DFT results

At the DFT-r2SCAN level, orthorhombic Ca2 Ga1 Ir2 in Immm shows a cell parameter a of 4.027 Å, a unit-cell parameter b of 5.673 Å, a cell parameter along the c axis of 8.958 Å, a mass density of 8.671 g/cc, a mean nearest-neighbor separation of 2.728 Å and a minimum distance between any two atoms of 2.542 Å.
At the DFT-PBEsol level, CaAuZn2 in P21/m shows a cell parameter a of 4.492 Å, a unit-cell parameter b of 6.812 Å, a cell parameter along the c axis of 5.441 Å, a mass density of 8.049 g/cc, a mean nearest-neighbor separation of 2.682 Å and an average bond length from Au to its 9 closest atoms of 2.800 Å.
According to DFT-r2SCAN, Y substituting for W (14-fold site) in W in Pm-3n (1 in 32) has a cell parameter a of 5.078 Å, an average distance from the impurity site to the 14 nearest atoms of 2.995 Å and a ΔV_atom/V_atom of 1.518 %.
At the DFT-r2SCAN level, a tungsten-for-copper substitution in α-copper indium selenide (dopant: W, 10%) shows a cell parameter a of 5.840 Å, a cell parameter along the c axis of 11.74 Å, an average distance from the impurity site to the 4 nearest atoms of 2.421 Å and a ΔV_atom/V_atom of 1.912 %.